Computed values

1. InCu3Cs2Te4 (No. 15): r2SCAN+rVV10 D_calc 6.02 g/cm³, cohesive energy per atom 3.25 eV atom⁻¹
2. (-111) CuC12As4N12F31 surface (No. 1): r2SCAN+rVV10 (remark: perhaps lowered by a distortion) surface energy σ 0.2 J/m²
3. TaCeC2 (No. 62): DFT-r2SCAN D_calc 10.01 g/cm³, decomposition energy (negative if stable) 9 meV per atom, cohesive energy per atom 7.34 eV atom⁻¹, density of states at the Fermi level 0.59 per eV per atom
4. Cd2PmF7 (No. 2): DFT-HSE06 (remark: 4f levels left out) calculated min. direct gap 5.65 eV, calculated band gap in the presence of spin-orbit coupling 5.57 eV
5. LiSrBiMoO6 (P21): DFT-r2SCAN D_calc 6.19 g/cm³, decomposition energy (negative if stable) 65 meV per atom, cohesive energy per atom 5.07 eV atom⁻¹
6. Tl2Si4O9 (No. 176): DD-r2SCANH with spin-orbit coupling bandgap difference (lowest direct − fundamental, DD-r2SCANH) 0.09 eV
7. Fe5MnSi4 (No. 63): DFT-r2SCAN maximum magnetic moment on an individual atom 2.72 Bohr magnetons, magnetization 1.26 T, abs(P(E_F)) 51 %, energy of the lowest non-ferromagnetic order relative to the ferromagnetic state 7 meV per magnetic atom
8. NiZnP2S6 (No. 10): DFT-HSE06 calculated bandgap energy 2.9 eV
9. Sc4Te5Se (C2/m): r2SCAN+rVV10 magnetization M 0.0 μB/atom
10. Ta3Ni4Be2Si2 (Immm): DFT-r2SCAN bulk modulus 219 GPa
11. VGaBe2N4 (No. 121): DFT-r2SCAN formation energy per atom -1.0 eV atom⁻¹
12. NaGaO2 (sodium gallate) (No. 166): r2SCAN+rVV10 magnetization M 0.0 μB/atom
13. Ga3La4 (No. 220): DFT-r2SCAN magnetization M 0.0 μB/atom
14. Ta2Hf2N5 (No. 12): DFT-r2SCAN shear modulus of elasticity 162 GPa, tensile modulus 403 GPa
15. InPd8B (No. 148): DFT-r2SCAN bulk modulus 168 GPa
16. TiSe3 (P21/m), interstitial H: r2SCAN+rVV10, against HSE06's band edges depth of the deepest CTL from the closest band edge 0.12 eV, position of the defect's donor level below E_CBM 0.12 eV, acceptor ionization energy 0.40 eV, formation energy of interstitial H⁺ with the Fermi level at the valence band maximum 1.38 eV